First-principles data

| crystal | symmetry | method | result |
|---|---|---|---|
| Mn3Al2Si3O12 | Ia-3d | r2SCAN+U | mean phonon frequency (Mn) 172 cm-1; mean phonon frequency (Al) 422 cm-1; mean phonon frequency (Si) 586 cm-1; mean phonon frequency (O) 512 cm-1 |
| yellow thallium monoiodide | - | r2SCAN+rVV10 | mean phonon frequency (Tl) 40 cm-1; mean phonon frequency (I) 61 cm-1 |
| arsenopyrite-type FeAsSe | - | r2SCAN meta-GGA | mean phonon frequency (Fe) 278 cm-1; mean phonon frequency (As) 193 cm-1; mean phonon frequency (Se) 211 cm-1 |
| zinc-blende manganous sulfide | - | r2SCAN meta-GGA | mean phonon frequency (Mn) 161 cm-1; mean phonon frequency (S) 247 cm-1 |
| BaInIO6 | P312, trigonal | r2SCAN meta-GGA | mean phonon frequency (Ba) 93 cm-1; mean phonon frequency (In) 174 cm-1; mean phonon frequency (I) 271 cm-1; mean phonon frequency (O) 442 cm-1 |
| Sr5MnS6 | C2/m | r2SCAN+rVV10 | mean phonon frequency (Sr) 126 cm-1; mean phonon frequency (Mn) 80 cm-1; mean phonon frequency (S) 202 cm-1 |
| Nd4Cu2O7 (neodymium copper oxide) | C2/m, monoclinic | r2SCAN meta-GGA | mean phonon frequency (Nd) 142 cm-1; mean phonon frequency (Cu) 164 cm-1; mean phonon frequency (O) 382 cm-1 |
| MnSnSe4 (manganese tin selenide) | P2/m, monoclinic | r2SCAN+rVV10 | mean phonon frequency (Mn) 207 cm-1; mean phonon frequency (Sn) 130 cm-1; mean phonon frequency (Se) 140 cm-1 |
| SrGaH5 (strontium gallium hydride) | Pnma, orthorhombic | r2SCAN meta-GGA | mean phonon frequency (Sr) 105 cm-1; mean phonon frequency (Ga) 139 cm-1; mean phonon frequency (H) 993 cm-1 |
| AgRuF6 (silver ruthenium fluoride) | R-3, rhombohedral | r2SCAN meta-GGA | mean phonon frequency (Ag) 85 cm-1; mean phonon frequency (Ru) 279 cm-1; mean phonon frequency (F) 303 cm-1 |
| double perovskite La2CoIrO6 | - | r2SCAN+U | mean phonon frequency 294 cm-1; Debye temperature of the mean phonon frequency 564 K; widest phonon gap 21 cm-1; zero point energy 54.7 meV/atom; isochoric specific heat at 298 K 0.329 J/(g K) |
| disodium trititanate | P21/m, monoclinic | r2SCAN meta-GGA | mean phonon frequency (Na) 156 cm-1; mean phonon frequency (Ti) 330 cm-1; mean phonon frequency (O) 427 cm-1 |